First-principles data

the reaction SiCl2I2* → SiCl2I* + I* on Si-terminated NbSi2(10-12) was studied in RPBE//rev-vdW-DF2 (remark: the saddle is mainly another motion than the bond's breaking), where its energy of the transition state relative to the gas-phase reactant equals 0.58 eV. Within optB88-vdW//rev-vdW-DF2, the conversion of surface-bound N2H4 to surface-bound NH2NH and one H adatom on Ru(0001) with acac preadsorbed at an areal density of 1.9 nm⁻² (1.59 nm² cell, acac: acetylacetonate) (remark: the same calculation in rev-vdW-DF2 missed its lab check on clean surfaces' barriers; the barrier may be far too high, as the path may not begin at the reactant's lowest pose; any barrier to entering the layer is left out) is found to have an energy of the transition state relative to the gas-phase reactant of -0.79 eV. Within RPBE//rev-vdW-DF2, RuO3(a) → RuO2(a) + O(a) on the (110) face of CsCl-prototype RuSi terminated by both Ru and Si (remark: the surface itself rearranges; only an estimate, as no saddle converged; a reactant or product has no intact minimum) is found to have an energy of the transition state relative to the gas-phase reactant of -2.69 eV. the reaction Ni(acac)2* → Ni(CH3C(O)CC(CH3)O)(acac)* + H* on Al/Ni-terminated NiAl(110) precovered with 1.2 acac per nm² (1.64 nm² cell, acac: acetylacetonate) was studied in RPBE//rev-vdW-DF2 (remark: any barrier to entering the layer is left out), where its energy of the transition state relative to the gas-phase reactant equals 2.69 eV. Within r²SCAN+rVV10//rev-vdW-DF2, the reaction N2O* → NO* + N* on Mo(110) (remark: the same calculation in rev-vdW-DF2 missed its lab check; it probably has a faster way to split; only an estimate, as no saddle converged; a reactant or product has no intact minimum) is found to have an energy of the transition state relative to the gas-phase reactant of -2.60 eV. Within RPBE//rev-vdW-DF2, the dissociation of adsorbed SiF4 into adsorbed SiF3 and F on Ir(211) is found to have an energy of the transition state relative to the gas-phase reactant of 1.10 eV. Within RPBE//rev-vdW-DF2, C2H2(ads) → CHC(ads) + H(ads) on Rh(111) at a CH3C precoverage of 4.0 nm⁻² (periodic surface cell of 1.01 square nanometres) (remark: any barrier to entering the layer is left out) is found to have an energy of the transition state relative to the gas-phase reactant of -0.74 eV. Within RPBE//rev-vdW-DF2, the reaction Al(C2H5)2(Cp)* → Al(C2H5)2* + (Cp)* on Al-terminated θ-CuAl2(001) is found to have an energy of the transition state relative to the gas-phase reactant of 0.67 eV.